Calculated properties

Bi3YS6 (space group R-3, #148) by HSE06 (remark: with a gap too narrow to bar tunnelling) → drain-induced barrier lowering of the n-type transistor 215 mV/V, subthreshold swing of the n-type transistor 93 mV per decade
CdHgO2 (space group C2/m, #12) by HSE06 → drain-induced barrier lowering of the n-type transistor 48 mV/V, mobility of electrons along the channel 130 cm²/(V s), rate at which polar phonons scatter the channel's electrons 50.4 per ps, subthreshold swing of the n-type transistor 69 mV per decade
Sc2CBr2 (space group R-3m) by HSE06 → drain-induced barrier lowering of the n-type transistor 88 mV/V, mobility of electrons along the channel 88.2 cm²/(V s), rate at which polar phonons scatter the channel's electrons 45.8 per ps, subthreshold swing of the n-type transistor 75 mV per decade